Computed values

1. Ta5NbN6 [R3]: DFT (r2SCAN) (remark: doubtful: it includes the strain energy of another functional's geometry) formation energy per atom -0.93 eV/atom